Rb6MnFeO5 (space group Cm, no. 8) / PBE+U / net magnetization: 0.08 Bohr magnetons per atom
PdFeZn2 (space group P4/mmm) / GGA-PBE / DOS within ~0.2 eV of EF: 0.491 states/eV per atom / average Fermi velocity: 4.540 10⁵ m/s / spin polarization near the Fermi level: -47.44 % / largest single-site spin moment (m_max): 2.376 μ_B
antiperovskite Sc3InN (space group Pm-3m, no. 221), biaxial ε∥ = -3%, (001) plane / r2SCAN+SOC / DOS within ~0.2 eV of EF: 0.436 states/eV per atom
half-Heusler YNiSb / r2SCAN meta-GGA / theoretical energy gap: 0.38 eV
LaPb2TaO6 (space group R-3, no. 148), R-3-type order, 73% pairs of dissimilar atoms / GGA-PBE / a: 6.222 Å / unit cell dimension c: 14.25 Å / density ρ: 8.656 g/cc / mean NN distance: 2.175 Å
TaW3S8 (space group Pmm2), +1% biaxial strain in the (010) plane / DFT-LDA / DOS within ~0.4 eV of EF: 0.211 states/eV per atom
ordered Hf0.5Zr0.5O2 (space group I41/a, no. 88) / GGA-PBE (remark: doubtful: it includes the strain energy of another functional's geometry) / ΔHf: -3.46 eV per atom
Hf2ZrSiO8 (space group Pmm2, no. 25) / GGA-PBE / ΔHf: -2.98 eV per atom